Simulation summary

When CdPtAs₂ in R3m, no. 160 is calculated with DFT-PBE, the density of states within about 0.2 eV of the Fermi level is 0.536 states/eV per atom and the mean Fermi velocity is 5.889 10⁵ m/s.
When InGaAl2O6 in R3 is calculated with DFT-PBE, the calculated band gap is 2.96 eV.
When monoclinic SnPbSeTe in Pm is calculated with rVV10 (remark: doubtful: the gap is so narrow that the bands may be crossed or inverted), the calculated band gap is 0.07 eV.
When hexagonal MoGe<sub>2</sub>C<sub>3</sub> in P6<sub>3</sub>mc is calculated with DFT-r2SCAN (remark: doubtful: it includes the strain energy of another functional's geometry), the energy of formation is 0.48 eV per atom.